DFT results

Rb2PtCl4F2 (space group I4/mmm)
functional: r2SCAN+SOC
hole-band spin splitting: 0.00 meV
spin-splitting coefficient αVB: 0.00 eV Å
spin-splitting energy ΔE (CB): 0.00 meV
conduction-band spin-splitting coefficient α: 0.00 eV Å

C24H26Cl14N4Si (space group C2/m)
functional: r2SCAN+SOC
hole-band spin splitting: 0.00 meV
spin-splitting coefficient αVB: 0.00 eV Å
spin-splitting energy ΔE (CB): 0.00 meV
conduction-band spin-splitting coefficient α: 0.00 eV Å

C9H6F3NOS (space group P21)
functional: r2SCAN+SOC
hole-band spin splitting: 0.00 meV
spin-splitting energy ΔE (CB): 1 meV

PSe2 (space group C2/m)
functional: r2SCAN+SOC
hole-band spin splitting: 0.00 meV
spin-splitting coefficient αVB: 0.00 eV Å
spin-splitting energy ΔE (CB): 0.00 meV
conduction-band spin-splitting coefficient α: 0.00 eV Å

NaBa4Re3O12 (space group Im-3m)
functional: r2SCAN+SOC
hole-band spin splitting: 0.00 meV
spin-splitting coefficient αVB: 0.00 eV Å
spin-splitting energy ΔE (CB): 0.00 meV
conduction-band spin-splitting coefficient α: 0.00 eV Å

orthorhombic metaboric acid (H3B3O6)
functional: r2SCAN+SOC
hole-band spin splitting: 0.00 meV
spin-splitting coefficient αVB: 0.00 eV Å
spin-splitting energy ΔE (CB): 0.00 meV
conduction-band spin-splitting coefficient α: 0.00 eV Å

CaCdO2 (space group P4/mmm)
functional: r2SCAN+SOC
hole-band spin splitting: 0.00 meV
spin-splitting coefficient αVB: 0.00 eV Å
spin-splitting energy ΔE (CB): 0.00 meV
conduction-band spin-splitting coefficient α: 0.00 eV Å

C23H14Br2O (space group P-1)
functional: r2SCAN+SOC
hole-band spin splitting: 0.00 meV
spin-splitting coefficient αVB: 0.00 eV Å
spin-splitting energy ΔE (CB): 0.00 meV
conduction-band spin-splitting coefficient α: 0.00 eV Å

RbAcCr2O8 (space group P-3m1)
functional: r2SCAN+SOC
hole-band spin splitting: 0.00 meV
spin-splitting coefficient αVB: 0.00 eV Å
spin-splitting energy ΔE (CB): 0.00 meV
conduction-band spin-splitting coefficient α: 0.00 eV Å

Sn3(PO4)F3 (space group R3)
functional: r2SCAN+SOC
hole-band spin splitting: 2 meV
spin-splitting energy ΔE (CB): 52 meV

ZnGaON (space group Pca21)
functional: r2SCAN+SOC
hole-band spin splitting: 1 meV
spin-splitting energy ΔE (CB): 0.00 meV

α-Hg2Te2O7
functional: r2SCAN+SOC
hole-band spin splitting: 0.00 meV
spin-splitting coefficient αVB: 0.00 eV Å
spin-splitting energy ΔE (CB): 0.00 meV
conduction-band spin-splitting coefficient α: 0.00 eV Å

KAgMgCl4 (space group P2_1/m)
functional: r2SCAN+SOC
hole-band spin splitting: 0.00 meV
spin-splitting coefficient αVB: 0.00 eV Å
spin-splitting energy ΔE (CB): 0.00 meV
conduction-band spin-splitting coefficient α: 0.00 eV Å

AgCl3 (space group R-3m)
functional: r2SCAN+SOC
hole-band spin splitting: 0.00 meV
spin-splitting coefficient αVB: 0.00 eV Å
spin-splitting energy ΔE (CB): 0.00 meV
conduction-band spin-splitting coefficient α: 0.00 eV Å

Sb2Se2BrCl (space group P3m1)
functional: r2SCAN+SOC
hole-band spin splitting: 82 meV
spin-splitting energy ΔE (CB): 39 meV
conduction-band spin-splitting coefficient α: 0.79 eV Å

C30H36S4 (space group P-1)
functional: r2SCAN+SOC
hole-band spin splitting: 0.00 meV
spin-splitting coefficient αVB: 0.00 eV Å
spin-splitting energy ΔE (CB): 0.00 meV
conduction-band spin-splitting coefficient α: 0.00 eV Å

SiO2 (space group Ima2)
functional: r2SCAN+SOC
hole-band spin splitting: 1 meV
spin-splitting energy ΔE (CB): 0.00 meV

C2H2CdClN3 (space group C2/c)
functional: r2SCAN+SOC
hole-band spin splitting: 0.00 meV
spin-splitting coefficient αVB: 0.00 eV Å
spin-splitting energy ΔE (CB): 0.00 meV
conduction-band spin-splitting coefficient α: 0.00 eV Å

K5TcO6 (space group C2/m)
functional: r2SCAN+SOC
hole-band spin splitting: 0.00 meV
spin-splitting coefficient αVB: 0.00 eV Å
spin-splitting energy ΔE (CB): 0.00 meV
conduction-band spin-splitting coefficient α: 0.00 eV Å

Li2PO2N (space group Cmc21)
functional: r2SCAN+SOC
hole-band spin splitting: 0.00 meV
spin-splitting energy ΔE (CB): 0.00 meV

LiCePO (space group P4/nmm)
functional: r2SCAN+SOC
hole-band spin splitting: 0.00 meV
spin-splitting coefficient αVB: 0.00 eV Å
spin-splitting energy ΔE (CB): 0.00 meV
conduction-band spin-splitting coefficient α: 0.00 eV Å

TlSb(SO4)2 (space group P-3)
functional: r2SCAN+SOC
hole-band spin splitting: 0.00 meV
spin-splitting coefficient αVB: 0.00 eV Å
spin-splitting energy ΔE (CB): 0.00 meV
conduction-band spin-splitting coefficient α: 0.00 eV Å

K2YbMgAs2 (space group P-4m2)
functional: r2SCAN+SOC
hole-band spin splitting: 36 meV
spin-splitting energy ΔE (CB): 0.00 meV

tetragonal CsN3
functional: r2SCAN+SOC
hole-band spin splitting: 0.00 meV
spin-splitting coefficient αVB: 0.00 eV Å
spin-splitting energy ΔE (CB): 0.00 meV
conduction-band spin-splitting coefficient α: 0.00 eV Å